Computed values

| Compound | Symmetry | Functional | Remark | Formation energy from the elements [eV per atom] |
|---|---|---|---|---|
| ordered Hf0.5Ti0.5C | P-6m2 | MACE-MPA-0 (machine-learned potential) | doubtful: it relaxed to a cell whose proportions differ from the given one's by over 8% | -0.8 |